DFT results

Compound & Space group & Case & Theory & Surface energy γ [J m-2] \\
\hline
NiAu3 & P4/mmm & (001) surface & r2SCAN+rVV10 & 1.47 \\
hexagonal V$_{5}$Si$_{3}$N(10$\bar{1}$1) surface & P6$_{3}$/mcm & - & r²SCAN & 2.39 \\